Computed values

formula, symmetry, system, method, remark, result
A15 PdV3, Pm-3n, "Fe incorporated on the Pd sublattice (Fe_Pd), 1 in 8", r²SCAN, -, D(E) averaged from about 0.4 eV below to about 0.4 eV above EF 1.189 states/eV per atom
orthorhombic Al5Ti, Cmmm, "neutral Ti vacancy (V_Ti), 36-atom cell", HSE06, -, D(E) averaged from about 0.4 eV below to about 0.4 eV above EF 0.413 states/eV per atom
Sc2Si3, Fdd2, "Zr substituting for Sc, 1 in 12", r²SCAN, -, D(E) averaged from about 0.4 eV below to about 0.4 eV above EF 0.345 states/eV per atom
rhombohedral ordered CdGeAs1.75P0.25, R3m, -, GGA-PBEsol, -, D(E) averaged from about 0.4 eV below to about 0.4 eV above EF 0.270 states/eV per atom; alloy formation enthalpy from the Cm parent compounds CdGeP2 and CdGeAs2 -9.708 meV per atom
hexagonal Ga6Ni4Y, P-6m2, "neutral Ga vacancy (V_Ga) (12-fold site), 33-atom cell", GGA-PBEsol, -, D(E) averaged from about 0.4 eV below to about 0.4 eV above EF 0.447 states/eV per atom
HfZrNi4, F-43m, "neutral Ni vacancy, 24-atom cell", HSE06, -, D(E) averaged from about 0.4 eV below to about 0.4 eV above EF 0.557 states/eV per atom
Pd2Si, P31m, "Ca substituting for Pd (4-fold site), 1 in 18", HSE12, -, D(E) averaged from about 0.4 eV below to about 0.4 eV above EF 0.179 states/eV per atom
cubic GaNi2Mg3, Fd-3m, "neutral C interstitial (C_i), 24-atom cell", HSE06, -, D(E) averaged from about 0.4 eV below to about 0.4 eV above EF 0.308 states/eV per atom
MnFe4Pt2Ni3, P4mm, -, GGA-PBEsol, -, D(E) averaged from about 0.4 eV below to about 0.4 eV above EF 0.895 states/eV per atom; spin polarization around the Fermi energy -31.40 %; highest spin magnetic moment among all atomic sites 3.265 Bohr magnetons
trigonal Bi2AgPt, P-3m1, "Sb incorporated on the Bi sublattice (Sb_Bi), 1 in 18", r2SCAN+SOC, -, D(E) averaged from about 0.4 eV below to about 0.4 eV above EF 0.379 states/eV per atom
tetragonal Cu3Sr2Se2O2, I4/mmm, "neutral native Se interstitial (Se_i), 36-atom cell", r²SCAN, "doubtful: a missing or small moment may come from starting with too little spin, or none", D(E) averaged from about 0.4 eV below to about 0.4 eV above EF 0.316 states/eV per atom
rhombohedral Pd2V2C, R-3m, "neutral Pd vacancy (Vac_Pd), 35-atom cell", GGA-PBEsol, -, D(E) averaged from about 0.4 eV below to about 0.4 eV above EF 0.891 states/eV per atom
tetragonal AlPd14Hf, P4/mmm, "neutral C interstitial (C_i), 32-atom cell", r²SCAN, -, D(E) averaged from about 0.4 eV below to about 0.4 eV above EF 0.778 states/eV per atom
cubic ordered In0.875Al0.125, Fm-3m, -, HSE06, doubtful, D(E) averaged from about 0.4 eV below to about 0.4 eV above EF 0.528 states/eV per atom
cubic Mo3As, Pm-3n, -, r²SCAN, -, D(E) averaged from about 0.4 eV below to about 0.4 eV above EF 0.632 states/eV per atom; Voigt–Reuss–Hill shear modulus 96.45 GPa; E_Hill 256.4 GPa; c11 399.0 GPa; c12 175.2 GPa; c44 87.33 GPa
NaBa3Ru2O9, P-3m1, -, r²SCAN, -, D(E) averaged from about 0.4 eV below to about 0.4 eV above EF 0.627 states/eV per atom
tetragonal Al4CuPt3Ca2, P-4m2, "neutral Ca-on-Pt antisite defect (Ca_Pt) (5-fold site), 30-atom cell", r²SCAN, -, D(E) averaged from about 0.4 eV below to about 0.4 eV above EF 0.441 states/eV per atom
tetragonal Ni2Pd2PtFe5, P4mm, -, v2-sregTM, -, D(E) averaged from about 0.4 eV below to about 0.4 eV above EF 0.752 states/eV per atom; spin polarization around the Fermi energy -58.16 %; highest spin magnetic moment among all atomic sites 2.976 Bohr magnetons
NiAs-type CuSn, P63/mmc, -, LDA, -, D(E) averaged from about 0.4 eV below to about 0.4 eV above EF 0.347 states/eV per atom
HfZrAs2S2, C2, "neutral H interstitial, 30-atom cell", r²SCAN, -, D(E) averaged from about 0.4 eV below to about 0.4 eV above EF 0.126 states/eV per atom
W2RuAl5, P4/mmm, "Pb substituting for Al (next to 8 Al and 4 W), 1 in 20", GGA-PBEsol, -, D(E) averaged from about 0.4 eV below to about 0.4 eV above EF 0.646 states/eV per atom
orthorhombic Ni5YB2, Immm, "Zr incorporated on the Y sublattice (Zr_Y), 1 in 4", r²SCAN, -, D(E) averaged from about 0.4 eV below to about 0.4 eV above EF 0.510 states/eV per atom
tetragonal Bi8Rh3Y4, P-4m2, "neutral Y-on-Bi antisite defect (Y_Bi) (site 2 of 4), 30-atom cell", optB88-vdW, doubtful, D(E) averaged from about 0.4 eV below to about 0.4 eV above EF 0.700 states/eV per atom
cubic GaMn2Ta, Fm-3m, "Ti incorporated on the Ta sublattice (Ti_Ta), 1 in 8", r²SCAN, doubtful, D(E) averaged from about 0.4 eV below to about 0.4 eV above EF 0.588 states/eV per atom; spin polarization around the Fermi energy -5.75 %; M_tot per cell 39.79 Bohr magnetons; highest spin magnetic moment among all atomic sites 3.199 Bohr magnetons
orthorhombic Ga3Pt4Ba2Sb, C222, "Zn incorporated on the Pt sublattice (Zn_Pt) (site 1 of 3), 1 in 12", GGA-PBEsol, -, D(E) averaged from about 0.4 eV below to about 0.4 eV above EF 0.421 states/eV per atom
C49 titanium disilicide, Cmcm, "Mo incorporated on the Ti sublattice (Mo_Ti), 10% Mo", rev-vdW-DF2, -, D(E) averaged from about 0.4 eV below to about 0.4 eV above EF 0.350 states/eV per atom
hexagonal WTaSe4, P-6m2, -, rev-vdW-DF2, -, D(E) averaged from about 0.4 eV below to about 0.4 eV above EF 0.390 states/eV per atom
Y4Pd3Ge, Pmm2, "neutral Y vacancy (next to 4 Ge and 3 Pd), 32-atom cell", r²SCAN, -, D(E) averaged from about 0.4 eV below to about 0.4 eV above EF 0.626 states/eV per atom
TbAgCu4, F-43m, -, vdW-DF2, -, D(E) averaged from about 0.4 eV below to about 0.4 eV above EF 1.107 states/eV per atom; spin polarization around the Fermi energy -59.34 %; highest spin magnetic moment among all atomic sites 5.685 Bohr magnetons
Mg3PtPd2, P4/mmm, "Li substituting for Pd, 25% Li", GGA-PBEsol, -, D(E) averaged from about 0.4 eV below to about 0.4 eV above EF 0.359 states/eV per atom
Zr2Ir3PtSi4, P-4m2, -, HISS, -, D(E) averaged from about 0.4 eV below to about 0.4 eV above EF 0.261 states/eV per atom
CaMg6Cu6, P6/mmm, "neutral Ca-on-Mg antisite (14-fold site), 39-atom cell", LDA, -, D(E) averaged from about 0.4 eV below to about 0.4 eV above EF 0.405 states/eV per atom